Computed values

La5Ni2Pd5 in C2/m was studied in r2SCAN, where its average Bader volume per La atom equals 22.4 Å^3, its average Bader volume per Ni atom equals 17.6 Å^3 and its average Bader volume per Pd atom equals 25.7 Å^3.
Within r²SCAN+U+rVV10, CoPdBr4 in C2/c is found to have an average Bader volume per Co atom of 11.6 Å^3, an average Bader volume per Pd atom of 18.3 Å^3 and an average Bader volume per Br atom of 31.5 Å^3.
Within r2SCAN, La2Ni3IrP4 in P-4m2 is found to have an average Bader volume per La atom of 19.0 Å^3, an average Bader volume per Ni atom of 11.9 Å^3, an average Bader volume per Ir atom of 19.1 Å^3 and an average Bader volume per P atom of 16.4 Å^3.
Mg6Pd in Cmcm was studied in r2SCAN, where its average Bader volume per Mg atom equals 11.6 Å^3 and its average Bader volume per Pd atom equals 62.0 Å^3.
Dy2Fe17C3 in R-3m was studied in r2SCAN, where its average Bader volume per Dy atom equals 15.2 Å^3, its average Bader volume per Fe atom equals 12.5 Å^3 and its average Bader volume per C atom equals 10.5 Å^3.
La2Rh3IrSn4 in P-4m2 was studied in r2SCAN, where its average Bader volume per La atom equals 22.4 Å^3, its average Bader volume per Rh atom equals 22.4 Å^3, its average Bader volume per Ir atom equals 24.4 Å^3 and its average Bader volume per Sn atom equals 20.4 Å^3.
HfPt2Zn in Pmmn was studied in r2SCAN, where its average Bader volume per Hf atom equals 12.0 Å^3, its average Bader volume per Pt atom equals 20.1 Å^3 and its average Bader volume per Zn atom equals 11.7 Å^3.
Pt2Cu5Ge in Pbam was studied in r2SCAN, where its average Bader volume per Pt atom equals 17.9 Å^3, its average Bader volume per Cu atom equals 10.9 Å^3 and its average Bader volume per Ge atom equals 12.7 Å^3.
Ca2MgAg4Ga3 in P-4m2 was studied in r2SCAN, where its average Bader volume per Ca atom equals 15.1 Å^3, its average Bader volume per Mg atom equals 7.5 Å^3, its average Bader volume per Ag atom equals 26.7 Å^3 and its average Bader volume per Ga atom equals 22.0 Å^3.
TiV2Fe3 in P4/mmm was studied in r2SCAN, where its average Bader volume per Ti atom equals 10.2 Å^3, its average Bader volume per V atom equals 10.8 Å^3 and its average Bader volume per Fe atom equals 15.4 Å^3.
Ag5AuF8 in I-4 was studied in r2SCAN, where its average Bader volume per Ag atom equals 17.7 Å^3, its average Bader volume per Au atom equals 15.5 Å^3 and its average Bader volume per F atom equals 11.6 Å^3.
NbRu2Zn in P4/mmm was studied in r2SCAN, where its average Bader volume per Nb atom equals 12.4 Å^3, its average Bader volume per Ru atom equals 17.1 Å^3 and its average Bader volume per Zn atom equals 11.3 Å^3.
Cu2AgAu in P4/mmm was studied in r2SCAN, where its average Bader volume per Cu atom equals 11.7 Å^3, its average Bader volume per Ag atom equals 15.6 Å^3 and its average Bader volume per Au atom equals 18.8 Å^3.
AcFePuO6 in P312 was studied in r²SCAN+U, where its average Bader volume per Fe atom equals 7.7 Å^3, its average Bader volume per Ac atom equals 22.9 Å^3, its average Bader volume per Pu atom equals 13.8 Å^3 and its average Bader volume per O atom equals 15.3 Å^3.
HoYN2 in R-3m was studied in r2SCAN, where its average Bader volume per Ho atom equals 13.6 Å^3, its average Bader volume per Y atom equals 12.9 Å^3 and its average Bader volume per N atom equals 15.7 Å^3.
Within r2SCAN, K2BiSi3O9 in R3 is found to have an average Bader volume per K atom of 21.3 Å^3, an average Bader volume per Bi atom of 14.8 Å^3, an average Bader volume per Si atom of 2.8 Å^3 and an average Bader volume per O atom of 17.9 Å^3.
Mg3Ag13 in P4mm was studied in r2SCAN, where its average Bader volume per Mg atom equals 6.2 Å^3 and its average Bader volume per Ag atom equals 20.0 Å^3.
Np3Rh4P4 in Immm was studied in r2SCAN, where its average Bader volume per Np atom equals 18.6 Å^3, its average Bader volume per Rh atom equals 16.0 Å^3 and its average Bader volume per P atom equals 16.5 Å^3.
Within r2SCAN, Ru4AlSi3 in I4/mmm is found to have an average Bader volume per Ru atom of 16.5 Å^3, an average Bader volume per Al atom of 4.3 Å^3 and an average Bader volume per Si atom of 9.8 Å^3.
Within r2SCAN, Pd3Ag2Au in P21/m is found to have an average Bader volume per Pd atom of 16.0 Å^3, an average Bader volume per Ag atom of 15.2 Å^3 and an average Bader volume per Au atom of 18.1 Å^3.
Y2Zn6In in P-3m1 was studied in r2SCAN, where its average Bader volume per Y atom equals 17.0 Å^3, its average Bader volume per Zn atom equals 18.2 Å^3 and its average Bader volume per In atom equals 24.3 Å^3.
La2Mg3 in P4/mmm was studied in r2SCAN, where its average Bader volume per La atom equals 32.5 Å^3 and its average Bader volume per Mg atom equals 28.3 Å^3.
LaNi6Zn6 in Immm was studied in r2SCAN, where its average Bader volume per La atom equals 19.3 Å^3, its average Bader volume per Ni atom equals 13.0 Å^3 and its average Bader volume per Zn atom equals 13.1 Å^3.
Within r²SCAN+rVV10, Na3La2NpS6 in C2/m is found to have an average Bader volume per Na atom of 9.5 Å^3, an average Bader volume per La atom of 21.0 Å^3, an average Bader volume per Np atom of 21.0 Å^3 and an average Bader volume per S atom of 34.0 Å^3.